First-principles data

1. Cd5ZnS4Se2 (space group Cm), neutral Cd vacancy (site 4 of 5), 24-atom cell: HSE06 calculated largest gap near EF 1.613 eV, calculated gap between the highest occupied and lowest unoccupied levels 0.000 eV, maximum site-projected spin moment 0.334 Bohr magnetons